First-principles data

Rh (Fm3̄m), (111) cleavage with P replacing Rh atoms at the fracture plane, 1 P per 4 primitive in-plane unit cells (planar density 4.0 × 10¹⁴ cm⁻²), electrically neutral cell, fracture plane between layers initially 2.19 Å apart by r²SCAN+rVV10 on r²SCAN geometries (remark: the same calculation in r2SCAN missed its lab check) => change in relaxed work of separation per P atom (bulk-to-surface segregation energy, negative if embrittling) -1.39 eV, relative change in relaxed cleavage energy compared with the pristine crystal -16.7 %